DFT results

tetragonal Cd2HgZn2Te5 (I-4m2); TASK; electron effective mass: 0.12 m0
triclinic CsSe3 (P-1), +2.4% uniaxial deformation along [001], cell otherwise fixed; GGA-PBEsol; electron effective mass: 0.97 m0
vacancy-ordered double perovskite Rb2SeBr6 (Fm-3m), under uniaxial strain of -2.4% in the [111] direction; TASK (remark: doubtful); electron effective mass: 0.56 m0
rhombohedral MgCd5ZnTe7 (R3m), under uniaxial strain of +1% in the [11-20] direction; GGA-PBEsol; electron effective mass: 0.08 m0
SbF3 (P63/mmc); r²SCAN; electron effective mass: 4.89 m0
tetragonal B7NP6 (I-4m2), -1.5% isotropic strain within the (001) plane; GFN1-xTB (tight binding); electron effective mass: 0.75 m0
Zn4O3S (I-42m), +1.6% uniaxial strain along [110]; r²SCAN; electron effective mass: 0.18 m0
monoclinic silver(I) carbonate, +1.5% uniaxial deformation along [100], cell otherwise fixed; BEEF-vdW; electron effective mass: 0.70 m0